Calculated properties

DFT-PBEsol predicts that hexagonal BaHOI (P63mc, No. 186) (pressurized to 1.5 GPa) (remark: without LO-TO splitting) has a highest zone-center phonon frequency of 3576 cm-1.
SevenNet-l3i5 (machine-learned potential) predicts that orthorhombic Sc2NiZn (Amm2, No. 38) (remark: without LO-TO splitting) has a highest zone-center phonon frequency of 214 cm-1.
BEEF-vdW gives InAl3As3Sb (P3m1) (remark: without LO-TO splitting) a highest zone-center phonon frequency of 360 cm-1.
rVV10 predicts that rhombohedral NbSe2 (R-3m, No. 166) (remark: without LO-TO splitting) has a highest zone-center phonon frequency of 290 cm-1.